Simulation summary

crystal & case & theory & remark & gain ΔN_s in sphere-integrated s-state occupation, referenced to the same atom in the defect-free system \\
\hline
a-InGaZnO₄ (low density, 5.24 g/cc) & Ga atom (with a share of the trapped electrons; neighbours O at 1.85, 1.85 and 1.87 Å; nearest metal Zn at 2.55 Å; 1.63 Å from the defect) at an O vacancy (charge 0; the missing O was bonded to 1 Ga and 2 Zn; nearest metals Zn at 1.4 Å, Zn at 1.6 Å, Ga at 1.6 Å, Zn at 3.5 Å and Ga at 3.6 Å) & r²SCAN & a learned potential made the glass & 0.05 \\